1. rhombohedral SnGe₂Si₃N₈ (space group R3m): r2SCAN meta-GGA calculated largest energy gap near the Fermi level 2.991 eV, calculated ε(lowest unoccupied) − ε(highest occupied) 2.991 eV
2. Cd2Zn4S3Se3 (space group Pmm2), As substituting for Se (site 2 of 3), 1 in 6: HSE06 hybrid DFT calculated largest energy gap near the Fermi level 1.485 eV, calculated ε(lowest unoccupied) − ε(highest occupied) 0.000 eV
3. Pb6S2SeTe3 (space group C2/m): HSE06 hybrid DFT calculated largest energy gap near the Fermi level 1.012 eV, calculated ε(lowest unoccupied) − ε(highest occupied) 1.012 eV
4. monoclinic In₅AlP₃Sb₃ (space group Cm), P_In× (site 3 of 5), supercell of 36 atoms: HSE06 hybrid DFT calculated largest energy gap near the Fermi level 0.554 eV, calculated ε(lowest unoccupied) − ε(highest occupied) 0.554 eV